An ultrathin sheet of MoS2 was studied in Stillinger-Weber (force field), where its mean 2D Young's modulus equals 97.73 N/m.
An ultrathin sheet of Sb2Se3 was studied in PET-OMAD-S (machine-learned potential), where its mean 2D Young's modulus equals 45.07 N/m.
An ultrathin sheet of WTe2 was studied in revPBE, where its mean 2D Young's modulus equals 83.47 N/m.
Within PET-OMat-S (machine-learned potential), an ultrathin sheet of TiCl2 is found to have a mean 2D Young's modulus of 38.62 N/m.
Within PBEsol, an ultrathin sheet of Zn2PBr is found to have a mean 2D Young's modulus of 58.60 N/m.
An ultrathin sheet of InGaSe2 was studied in SevenNet-l3i5 (machine-learned potential), where its mean 2D Young's modulus equals 39.84 N/m.
Within PBEsol, an ultrathin sheet of PbI2 is found to have a mean 2D Young's modulus of 13.37 N/m.
An ultrathin sheet of ZrS2 was studied in PET-OMat-S (machine-learned potential), where its mean 2D Young's modulus equals 69.37 N/m.
An ultrathin sheet of Cd2AsI was studied in PBE, where its mean 2D Young's modulus equals 32.16 N/m.
Within MACE-MPA-0+D3(BJ) (machine-learned potential), an ultrathin sheet of WMoSe4 is found to have a mean 2D Young's modulus of 123.9 N/m.
Within MACE-MPA-0 (machine-learned potential), an ultrathin sheet of SnS2 is found to have a mean 2D Young's modulus of 64.17 N/m.
Within MACE-MPA-0 (machine-learned potential), an ultrathin sheet of TiSSe is found to have a mean 2D Young's modulus of 62.95 N/m.
An ultrathin sheet of HfSSe was studied in PET-OMat-S+D3(BJ) (machine-learned potential), where its mean 2D Young's modulus equals 70.50 N/m.
An ultrathin sheet of VS2 was studied in PBE, where its mean 2D Young's modulus equals 91.81 N/m and its largest on-site spin moment equals 0.882 Bohr magnetons.
Within SevenNet-l3i5 (machine-learned potential), a sheet of WSeTe is found to have a mean 2D Young's modulus of 54.99 N/m.
Within r2SCAN, a sheet of Sb (remark: doubtful: it relaxed to a cell whose proportions differ from the given one's by over 8%) is found to have a mean 2D Young's modulus of 25.43 N/m and a max. Γ phonon freq. (computed cell) of 176.2 cm-1.